Formula & Space group & System & lab value & Theory & Remark & Result \\
\hline
Ca$_4$V$_2$O$_9$ & No. 2 & - & - & r²SCAN+U & - & G-modulus 27 GPa; E-modulus 72 GPa \\
Hf$_5$Co$_2$Ni$_{10}$ & No. 44 & - & - & r²SCAN & - & bulk modulus B$_0$ 178 GPa \\
NaDyCu$_6$O$_8$ & No. 200 & - & - & r²SCANh & 4f levels left out & theoretical E$_g$ (direct) 1.97 eV \\
Y$_2$MnOs$_3$ & No. 194 & - & - & r²SCAN & - & maximum local magnetic moment 3.40 μB; μ_0M_s 0.00 T; magnitude of the spin polarisation P at the Fermi energy 0.00 %; energetic preference for ferromagnetism over the lowest-lying alternative ordering -60 meV per magnetic atom \\
Li$_2$Ga$_2$TiGeO$_8$ & No. 17 & (0 0 1) face & - & r²SCAN & - & surface energy per unit area 1.1 J m-2 \\
Sn3I4Br2 & Fdd2 & - & - & r²SCAN & - & ρ$_{calc}$ 4.37 g/cc; decomposition energy (negative if stable) 27 meV per atom; atomization energy per atom 2.55 eV atom⁻¹ \\
MnOs$_2$ & No. 63 & - & - & r²SCAN & - & V/N 14 Å^3/atom \\
orthorhombic Ta₂TcB₂(221) slab & Pnnm, orthorhombic & - & - & RPBE & on (221) & RPBE energy barrier for dissociative chemisorption of N$_2$(g) 0.00 eV \\
Gd$_3$MgHO$_5$ & No. 36 & - & - & r²SCAN & - & bulk modulus B$_0$ 121 GPa \\
TiSi2 & I4/mmm & (110) surface & - & r²SCAN & - & r2SCAN E$_{ads}$(H$_2$, molecular) -0.40 eV \\
(H$_3$O)$_3$(N$_2$O$_5$)(NO$_3$)$_3$ & No. 1 & - & - & r²SCAN+rVV10 & - & G-modulus 6 GPa; E-modulus 15 GPa \\
Sr$_3$TeS$_2$ & No. 164 & - & - & r²SCAN+rVV10 & - & enthalpy of formation -2.3 eV atom⁻¹ \\
CsAgHfSe$_2$S & No. 11 & - & - & DD-RSH-CAM with spin-orbit coupling & - & theoretical E$_g$^dir − E$_g$ (DD-RSH-CAM) 0.05 eV \\
Li4CuGa2SbS8 & P-42m & - & - & an optimally tuned hybrid (PBE-based) & - & tuned short-range Hartree–Fock exchange fraction 34.6 %; second central moment of the Wannier function used in the tuning procedure 1.86 Å² \\
Nb$_5$Te$_2$Br$_8$ & No. 12 & - & - & r²SCAN+D4 & - & V/N 26 Å^3/atom \\
Ti2TaC3 & Cmmm & (001) surface, slab: large & - & r²SCAN & - & DFT-r2SCAN adsorption energy of atomic hydrogen -0.41 eV \\
K$_2$Sc$_{12}$Ge$_3$P$_2$S$_{10}$ & No. 12 & - & - & r²SCAN & - & bulk modulus B$_0$ 60 GPa \\
CaRh$_3$Ga$_2$ & No. 191 & (11$\bar{2}$1) face & - & r²SCAN & - & electron work function 4.3 eV \\
Mg$_2$NiRhAs$_2$ & No. 115 & (1 1 1) face, spin-unpolarized & - & r²SCAN & perhaps lowered by a distortion & surface energy per unit area 0.7 J m-2 \\
Co$_4$Ni$_4$PtAl & No. 65 & - & - & r²SCAN & - & energetic preference for ferromagnetism over the lowest-lying alternative ordering 9 meV per magnetic atom \\
Ba2PbTiO6 & Fm-3m & (311) surface & - & r²SCAN & - & surface energy per unit area 1.0 J m-2 \\
ZnS & No. 205 & - & ZnS (β (cubic)): band gap 3.6 eV (direct) & HSE06 & - & theoretical band gap 2.4 eV \\
ordered NaBa$_{1.5}$Sr$_{1.5}$CaB$_3$N$_6$ & No. 2 & (0 1 $\bar{1}$) face & - & r²SCAN & may be polar & surface energy per unit area 1.2 J m-2 \\
CsPt$_5$SnTe$_2$ & No. 51 & - & - & r²SCAN & - & enthalpy of formation -0.5 eV atom⁻¹ \\